First-principles data

Sr2Cu2GaAlO7 (space group #46) by DFT (r2SCAN) → net magnetic moment μ 0.00 Bohr magnetons per atom